The V_Si–As_Si center in Si (charge-state-specific ground-state geometry) was studied in HSE06, where its (0/+) donor level above the valence band equals 0.20 eV, its pressure coefficient of the (+1/0) charge transition level with respect to the valence band edge equals -22 meV/GPa and its shift per unit pressure of the (+1/0) trap depth measured from the conduction band edge, E_C − E_T equals 5 meV/GPa.

Within HSE06, Cr interstitial inside the layer of free-standing monolayer 2H-MoS2 (remark: the same atoms are lower as another defect; such values missed their lab check) is found to have a (0/+) donor level above the valence band of 0.48 eV, a donor ionization energy (0/+) of 1.75 eV, a (+1/0) charge transition level relative to the vacuum level of -5.90 eV, an acceptor ionization energy (-/0) of 1.86 eV, a (-/0) acceptor level below the conduction band of 0.37 eV and a (0/-1) charge transition level relative to the vacuum level of -4.52 eV.

The Ar_i defect in tetragonal ZrO2 (P42/nmc) was studied in DD-RSH-CAM (remark: a lower state may be missing; the carriers may be the host's own; this method missed its lab check), where its (2+/4+) transition level above the valence band equals 2.24 eV, its (2+/4+) transition level below the conduction band equals 4.43 eV, its (0/2+) transition level above the valence band equals 2.93 eV, its (0/2+) transition level below the conduction band equals 3.73 eV, its acceptor ionization energy (-/0) equals 6.03 eV and its (-/0) acceptor level below the conduction band equals 0.64 eV.

Within r2SCAN with HSE06 band edges, the Co_i defect in GaN (remark: a lower state may be missing; less sure for a partly filled d or f shell; the host's gap may be too narrow) is found to have a (+/2+) double donor level above the valence band of 1.07 eV, a (+/2+) double donor level below the conduction band of 2.15 eV, a (0/+) donor level above the valence band of 3.02 eV and a donor ionization energy (0/+) of 0.20 eV.

substitutional C on the O site in freestanding BiOCl monolayer was studied in r2SCAN+rVV10 (remark: one charge is never the lowest in HSE06 (negative U); such values missed their lab check), where its (+/2+) double donor level above the valence band equals 2.06 eV, its (+/2+) double donor level below the conduction band equals 1.13 eV, its (+2/+1) charge transition level relative to the vacuum level equals -5.65 eV, its (0/+) donor level above the valence band equals 1.90 eV, its donor ionization energy (0/+) equals 1.29 eV and its (+1/0) charge transition level relative to the vacuum level equals -5.81 eV.

The N_Si defect in zinc-blende SiGe (F-43m) (ordered alloy, lowest-energy configuration for each charge state) was studied in HSE06 (remark: the same atoms are lower as another defect; not checked against measurements), where its acceptor ionization energy (-/0) equals 0.81 eV, its pressure coefficient of the (0/-1) charge transition level with respect to the valence band edge equals 20 meV/GPa and its shift per unit pressure of the (0/-1) trap depth measured from the conduction band edge, E_C − E_T equals -38 meV/GPa.

The H_i–C_O center in monoclinic HfO2 (O site surrounded by 3 Hf atoms averaging 2.08 Å away, m_tot(q = +1) = 0 μB, m_tot(q = 0) = 1 μB) was studied in DD-r2SCAN (remark: it has rearranged away from the named sites; one charge is never the lowest (negative U)), where its (0/+) donor level above the valence band equals 3.41 eV and its donor ionization energy (0/+) equals 3.17 eV.

substitutional I on the Se site in freestanding InSe monolayer was studied in rev-vdW-DF2 (remark: a shallow level, mostly set by the cell's size; depends on the cell's size; its spin or shape changed in this method; such values missed their lab check), where its (0/+) donor level above the valence band equals 1.11 eV, its donor ionization energy (0/+) equals 0.35 eV and its (+1/0) charge transition level relative to the vacuum level equals -5.04 eV.

The Pd_i defect in α-Si3N4 was studied in DD-RSH-CAM (remark: a lower state may be missing; less sure for a partly filled d or f shell; the carriers may be the host's own; a charge may not be stable; this method missed its lab check), where its (4-/2-) transition level above the valence band equals 6.66 eV and its (4-/2-) transition level below the conduction band equals 0.59 eV.

Within r2SCAN, the O_C–N_C center in 4H-SiC (charge-state-specific ground-state geometry) (remark: its two charges lie on unlike sites or axes; not checked against measurements) is found to have a (-/+) transition level above the valence band of 2.41 eV, a pressure coefficient of the (+1/-1) charge transition level with respect to the valence band edge of 13 meV/GPa and a shift per unit pressure of the (+1/-1) trap depth measured from the conduction band edge, E_C − E_T of -10 meV/GPa.

The As_Zr defect in monoclinic ZrHfO4 (P21) (ordered alloy) was studied in G0W0 from r2SCAN + r2SCAN relaxation energies (remark: the host's gap may be too narrow; not converged with the cell's size; not checked against measurements), where its (-/+) transition level above the valence band equals 2.51 eV.

Co interstitial inside the layer of free-standing monolayer 2H-WS2 was studied in r2SCAN+rVV10 with spin–orbit coupling (remark: the same atoms are lower as another defect; such values missed their lab check), where its (+/2+) double donor level above the valence band equals -0.59 eV, its (+/2+) double donor level below the conduction band equals 2.30 eV, its (+2/+1) charge transition level relative to the vacuum level equals -6.32 eV, its (0/+) donor level above the valence band equals 0.04 eV, its donor ionization energy (0/+) equals 1.67 eV and its (+1/0) charge transition level relative to the vacuum level equals -5.68 eV.